## the reaction MoI* → Mo* + I* on Mo(110) precovered with 14.3 Si per nm², 1.12 nm² cell
harmonic transition-state theory on RPBE//rev-vdW-DF2 results
remark: the surface itself rearranges; the layer rearranges into a higher form than its reference, and a lower one may exist
log10 of the reverse rate constant in s⁻¹ at 300 °C, per site at unit coverages: 13.1

## reaction Mo(CH3C(CH2)(CH3)N)((CH3)3CN)* → Mo((CH3)3CN)* + CH3C(CH2)(CH3)N* on Si-terminated tetragonal MoSi2(112)
harmonic transition-state theory on rev-vdW-DF2 results
remark: this method missed its lab check on barriers; the surface itself rearranges; a much lower path may exist; no saddle, and the path may rise further
log10 of the reverse rate constant in s⁻¹ at 300 °C, per site at unit coverages: 2.7

## O2(ads) → 2 O(ads) on Cp-covered Ru(0001) (1.9 Cp nm⁻²), slab area 1.59 × 10⁻¹⁴ cm² per cell
harmonic transition-state theory on optB88-vdW//rev-vdW-DF2 results
remark: the same calculation in rev-vdW-DF2 missed its lab check on clean surfaces' barriers; the saddle is mainly another motion than the bond's breaking
log10 of the reverse rate constant in s⁻¹ at 300 °C, per site at unit coverages: -19.5

## the reaction TiBr4* → TiBr3* + Br* on Si-terminated C49-TiSi2(021) (axes a < c < b)
harmonic transition-state theory on r2SCAN+rVV10//rev-vdW-DF2 results
remark: the same calculation in rev-vdW-DF2 missed its lab check on barriers; the surface itself rearranges; DFT didn't follow the whole path
log10 of the reverse rate constant in s⁻¹ at 300 °C, per site at unit coverages: -2.2